Calculations on the (11-20) surface of FePtNi2 (space group P-6m2) (6.6 Å film) with DFT-PBE yield a surface energy of 2.0 J/m2.

With DFT-PBEsol, we obtain for the NbVC2(110) surface (space group P4/mmm, No. 123) (6.5 Å film) (remark: doubtful: it includes the strain energy of another functional's geometry) a surface energy of 1.6 J/m2.

With DFT-PBE, we obtain for the WC-type niobium nitride(11-20) surface (4.4 Å film) (remark: doubtful: it includes the strain energy of another functional's geometry) a surface energy of 2.9 J/m2.

With DFT-PBEsol, we obtain for the As3P(10-11) surface (space group R-3m, No. 166) (21.7 Å film) a surface energy of 0.4 J/m2.

With SevenNet-0 (machine-learned potential), we obtain for the Ni3Pt(100) surface (space group C2/m, No. 12) (8.5 Å film) a surface energy of 1.7 J/m2.

With WC, we obtain for the Ga2SrH2(11-20) surface (space group P-3m1, No. 164) (6.7 Å film) (remark: doubtful: it includes the strain energy of another functional's geometry) a surface energy of 1.1 J/m2.

With DFT (r2SCAN), we obtain for the SnCoRu2(110) surface (space group Fm-3m, No. 225) (4.3 Å film) (remark: doubtful: it includes the strain energy of another functional's geometry) a surface energy of 1.6 J/m2.

With DFT (r2SCAN), we obtain for the (110) surface of cubic K2SiF6 (space group Fm-3m) (11.4 Å film) a surface energy of 0.2 J/m2.

With DFT-PBEsol, we obtain for the fcc palladium(311) surface (10.5 Å film) a surface energy of 2.0 J/m2. In the lab, Pd (fcc, Fm-3m) shows a mean surface energy of 2.1 J/m².

Calculations on the Pd3Rb2Se4(010) surface (space group Fddd, No. 70) (8.5 Å film) with revPBE (remark: doubtful: it includes the strain energy of another functional's geometry) yield a surface energy of 0.7 J/m2.

Calculations on the body-centered cubic molybdenum(110) surface (8.9 Å film) with DFT (LDA) yield a surface energy of 3.4 J/m2. Experiment gives Mo (bcc, Im-3m) a mean surface energy of 2.2 J/m².

Calculations on the NbTaC2(11-20) surface (space group P-6m2, No. 187) (7.3 Å film) with DFT (r2SCAN) (remark: doubtful: it includes the strain energy of another functional's geometry) yield a surface energy of 2.5 J/m2.

Calculations on the SnSiC2(11-20) surface (space group P3m1, No. 156) (5.0 Å film) with DFT-PBE yield a surface energy of 1.7 J/m2.

Calculations on the chalcostibite copper antimony disulfide(100) surface (6.0 Å film) with DFT-PBE (remark: doubtful: it includes the strain energy of another functional's geometry) yield a surface energy of 0.4 J/m2.

Calculations on the Al5Cu3Ni2(010) surface (space group Cm, No. 8) (8.0 Å film) with DFT-PBEsol yield a surface energy of 1.7 J/m2.

With RPBE, we obtain for the AuCoSe4(010) surface (space group P21/c, No. 14) (9.0 Å film) (remark: doubtful: it includes the strain energy of another functional's geometry) a surface energy of 0.2 J/m2.

Calculations on the (100) surface of In2AlAs2Sb (space group Imm2) (4.4 Å film) with PET-OMAD-S+D3(BJ) (machine-learned potential) yield a surface energy of 0.7 J/m2.

With DFT (LDA), we obtain for the (10-10) surface of GaSn (space group P63/mmc) (3.8 Å film) (remark: doubtful: it includes the strain energy of another functional's geometry) a surface energy of 0.6 J/m2.

Calculations on the NiCoHfSi2(010) surface (space group C2/m, No. 12) (5.5 Å film) with WC (remark: doubtful: it includes the strain energy of another functional's geometry) yield a surface energy of 2.7 J/m2.

Calculations on the AlGa2As3(11-20) surface (space group P3m1, No. 156) (4.1 Å film) with DFT-PBE yield a surface energy of 0.5 J/m2.

Calculations on the NiTiS2(010) surface (space group Imm2, No. 44) (16.9 Å film) with DFT-PBEsol yield a surface energy of 1.5 J/m2.

Calculations on the (110) face of tiemannite (mercury selenide) (13.0 Å film) with PET-OMAD-S+D3(BJ) (machine-learned potential) yield a surface energy of 0.4 J/m2.

With PBE+D3(BJ), we obtain for the Ruddlesden-Popper barium orthoplumbate(001) surface (6.6 Å film) (remark: doubtful: it includes the strain energy of another functional's geometry) a surface energy of 0.7 J/m2.

With WC, we obtain for the (100) surface of Co2ZrSi2 (space group I4/mmm) (7.4 Å film) (remark: doubtful: it includes the strain energy of another functional's geometry) a surface energy of 3.0 J/m2.

With DFT (LDA), we obtain for the KCsO(110) surface (space group F-43m, No. 216) (11.7 Å film) a surface energy of 0.3 J/m2.

Calculations on the Cu2Ni3(110) surface (space group I4/mmm, No. 139) (7.0 Å film) with DFT-PBEsol yield a surface energy of 2.4 J/m2.

With DFT-PBEsol, we obtain for the NiFe2Ru(110) surface (space group P4/mmm, No. 123) (4.2 Å film) (remark: doubtful: it includes the strain energy of another functional's geometry) a surface energy of 2.6 J/m2.

With r²SCAN+rVV10, we obtain for the NbVO4(100) surface (space group Imm2, No. 44) (8.0 Å film) (remark: doubtful: it includes the strain energy of another functional's geometry) a surface energy of 0.7 J/m2.

With PET-OMat-S (machine-learned potential), we obtain for the CdAg3(0001) surface (space group P63/mmc, No. 194) (9.5 Å film) a surface energy of 0.7 J/m2.

Calculations on the CuPt-ordered GaInSb2(11-20) surface (8.9 Å film) with DFT-PBEsol yield a surface energy of 0.5 J/m2.

Calculations on the (11-20) face of nickeline (nickel arsenide) (space group P63/mmc, No. 194) (11.0 Å film) with DFT-PBEsol yield a surface energy of 1.2 J/m2.

With MACE-MPA-0 (machine-learned potential), we obtain for the wurtzite zinc oxide(10-10) surface (5.7 Å film) a surface energy of 0.8 J/m2.